{"compound": "WPt4Cu3", "space_group": "I4/mmm", "method": "r²SCAN", "ΔHf [eV/atom]": -0.20}
{"compound": "CaMg₂Hf₉O₃", "space_group": "P3̄m1", "method": "r²SCAN", "mass density [g cm⁻³]": 10.64, "mean nearest-neighbour (NN) spacing [Å]": 2.427, "lattice parameter a [Å]": 6.346, "cell length c [Å]": 7.796, "O-site bond length averaged over the 6 nearest neighbours [Å]": 2.246}
{"compound": "LiInC", "space_group": "P6₃/mmc", "method": "r²SCAN", "calculated smallest valence-to-conduction band gap at the same k-point [eV]": 0.355}
{"compound": "Cd₃Zn₄SSe₆", "space_group": "Cm", "system": "uniaxially strained by +1.5% along [010], zero transverse strain", "method": "PBEsol", "conduction-band effective mass [m_e]": 0.08}
{"compound": "Ru₉Al", "space_group": "P6̄m2", "method": "PBEsol", "average volume per atom [Å^3/atom]": 13.4}
{"compound": "Ta₆Pt₇", "space_group": "R3̄m", "method": "EAM (force field)", "average volume per atom [Å^3/atom]": 17.1}
{"compound": "InSnO₃", "space_group": "P3̄1m", "system": "(0001) biaxial strain, ε = -0.8%", "method": "r²SCAN", "strong-absorption onset (α = 10 μm⁻¹) [eV]": 3.177, "power reflection coefficient at 589 nm [%]": 14.87, "589 nm refractive index": 2.237, "extinction coefficient κ (λ = 589 nm)": 0.178, "193 nm refractive index": 1.578, "extinction coefficient κ (λ = 193 nm)": 0.702}
{"compound": "CaV3O6", "space_group": "R3m", "method": "r²SCAN", "total magnetic moment per atom [μB per atom]": 0.50}
{"compound": "Ti3HfC4", "space_group": "Cmmm", "system": "-3% biaxial strain in the (001) plane, other dimensions held", "method": "PET-OMat-S (machine-learned potential)", "total energy per atom referenced to zero strain [meV atom⁻¹]": 37.54, "mean in-plane stress σ∥ (positive = tensile) [GPa]": -19.86}
{"compound": "MgB4", "space_group": "Pnma", "method": "r²SCAN", "conduction-band effective mass [m_e]": 0.44}
{"compound": "LaIr₃Ni₂", "space_group": "P6/mmm", "method": "N12", "electronic DOS in a window of about ±0.2 eV centered on the Fermi energy [states/eV per atom]": 0.876, "isotropic shear modulus μ (Hill approximation) [GPa]": 88.50, "Hill Young's modulus EH [GPa]": 232.5, "elastic stiffness constant C11 [GPa]": 316.6, "elastic stiffness constant C12 [GPa]": 169.9, "elastic stiffness constant C13 [GPa]": 137.7}
{"compound": "Cs2NaYbF6", "space_group": "Fm-3m", "method": "DSH", "remark": "4f levels left out", "calculated smallest valence-to-conduction band gap at the same k-point [eV]": 12.70}
{"compound": "Mg₂PbCl₆", "space_group": "P3̄1m", "system": "(0001) plane strained biaxially by +3%, remaining dimensions unchanged", "method": "RS-DDH", "calculated smallest valence-to-conduction band gap at the same k-point [eV]": 6.191}
{"compound": "Nb₃Ru₄Zn", "space_group": "R3̄m", "method": "r²SCAN", "average volume per atom [Å^3/atom]": 15.1}
{"compound": "YAgSTe", "space_group": "R3̄m", "method": "HSE06", "calculated smallest valence-to-conduction band gap at the same k-point [eV]": 2.731}
{"compound": "VRuIrSi₃", "space_group": "Pmm2", "method": "r2SCAN+rVV10", "electronic DOS in a window of about ±0.2 eV centered on the Fermi energy [states/eV per atom]": 0.577}
{"compound": "CoCuInSb", "space_group": "P2/m", "system": "[010] axis strained uniaxially by -0.8%", "method": "MACE-MPA-0 (machine-learned potential)", "average volume per atom [Å^3/atom]": 18.1}
{"compound": "KFeF₆", "space_group": "R3̄", "system": "in the unit cell of KOsF₆", "method": "PBEsol", "remark": "doubtful", "conduction-band effective mass [m_e]": 6.00}
{"compound": "MgS", "space_group": "R3m", "method": "PBEsol", "calculated band gap Eg [eV]": 3.31}
{"compound": "GeSi₅", "space_group": "C222", "system": "(001) biaxial strain, ε = -1.5%", "method": "evGW0@r2SCAN", "calculated band gap Eg [eV]": 0.86}
{"compound": "C₇H₃F₂N", "space_group": "P2₁/m", "system": "under 3 GPa", "method": "GW (G0W0@PBEsol)", "calculated smallest valence-to-conduction band gap at the same k-point [eV]": 5.555}
{"compound": "Ge₂Bi₂Te₅", "space_group": "P1", "system": "P1 atomic arrangement with 61% mixed pairs", "method": "LAK", "remark": "doubtful: it includes the strain energy of another functional's geometry", "energy per atom referenced to the Cm atomic arrangement [meV atom⁻¹]": 6.569}
{"compound": "AgGaS₂", "space_group": "P4̄m2", "system": "in the unit cell of AgGaSe₂", "method": "PBEsol", "bulk modulus K [GPa]": 33, "measured": "unstrained AgGaS2 (chalcopyrite, I-42d): bulk modulus 67 GPa"}
{"compound": "VGaF₃", "space_group": "Pm3̄m", "system": "(001) plane strained biaxially by +2%, remaining dimensions unchanged", "method": "r2SCAN0", "calculated band gap Eg [eV]": 3.02}